ScCuSi (P-62m): theory against experiment

### Lattice constant c
| source | value | notes |
|---|---|---|
| r²SCAN | 3.934 Å | calculated |
| PBEsol | 3.905 Å | calculated |
| PBE | 3.949 Å | calculated |
| measured | 3.922 Å | Fe2P type, X-ray powder diffraction |

### Density
| source | value | notes |
|---|---|---|
| PBEsol | 5.019 g/cm³ | calculated |
| PBE | 4.817 g/cm³ | calculated |
| r²SCAN | 4.9 g/cm³ | calculated |
| measured | 4.85 g/cm³ | Fe2P type, X-ray density, X-ray powder diffraction |

### Lattice constant a
| source | value | notes |
|---|---|---|
| PBE | 6.425 Å | calculated |
| PBEsol | 6.319 Å | calculated |
| r²SCAN | 6.383 Å | calculated |
| measured | 6.426 Å | Fe2P type, X-ray powder diffraction |